First-principles data

Formula  Space group  Case  Method  Remark  Result
hexagonal HfSiC₂  P6₃mc  -  SevenNet-0 (machine-learned potential)  -  frequency of the lowest Γ-point optical mode (negative values denote imaginary frequencies) 62.99 cm^-1
monoclinic Pb₃PtSe₂Te₂  Pm  -  GFN1-xTB (tight binding)  doubtful: it relaxed to a cell whose proportions differ from the given one's by over 8%  polycrystalline shear modulus in the Voigt-Reuss-Hill approximation 28.60 GPa; E_Hill 75.44 GPa; Poisson's ratio (Voigt–Reuss–Hill average) 0.319; polycrystalline P-wave velocity 3.324 km s⁻¹; transverse wave speed cT in a polycrystalline solid 1.715 km s⁻¹; Debye temperature from elastic wave velocities 192.4 K
tetragonal Nb₂Hf₃O₁₀  I4/mmm  -  LDA  doubtful: it includes the strain energy of another functional's geometry  ΔEf -3.5 eV atom⁻¹
InS  Fm-3m  on the lattice of GdS  PBE  -  density of states within about 0.4 eV of the Fermi energy 0.424 states/eV per atom
GaAlAsSb  P3m1  +1.8% shear strain between [1-100] and [0001]  PBEsol  -  average distance from each atom to its closest neighbor 2.519 angstrom; shortest Sb nearest-neighbour distance 2.604 angstrom; longest Sb–neighbour distance in the first coordination sphere 2.646 angstrom
Ti5Nb5Ge6  Amm2  +2.4% uniaxial strain along [100]  PBEsol  -  longest Ge–neighbour distance in the first coordination sphere 3.207 angstrom; mean lateral strain ε_lat -0.389 %
cubic ordered InP₀.₅As₀.₅  F4̄3m  -0.8% isotropic strain within the (001) plane  PBEsol  -  mean atomic volume 26 A^3/atom
orthorhombic Ni₂PtMn  Pmmm  -  LDA  -  density of states within about 0.2 eV of the Fermi energy 1.408 states/eV per atom; avg. Fermi velocity vF 2.116 10⁵ m/s; spin polarization P close to the Fermi level -7.43 %; maximum atom-resolved spin moment 3.306 Bohr magnetons
monoclinic MoNb₂HfN₄  Cm  +1.5% [001] uniaxial strain  PBE  -  longest Mo–neighbour distance in the first coordination sphere 2.207 angstrom; mean lateral strain ε_lat -0.377 %
Pb3SeO6  Cmcm  -  rVV10  -  electron band mass 0.65 m0
monoclinic AlScGaInO₆  Cm  +3% [010] uniaxial strain  r²SCANh  -  calculated smallest valence-to-conduction band gap at the same k-point 3.901 eV
Hg₃AsSe₄I  -  ultrathin sheet  PBEsol  -  a 7.628 angstrom; average distance from each atom to its closest neighbor 2.552 angstrom; geometric thickness (center to center of the outermost atoms) 3.532 angstrom; shortest I nearest-neighbour distance 3.051 angstrom; longest I–neighbour distance in the first coordination sphere 3.051 angstrom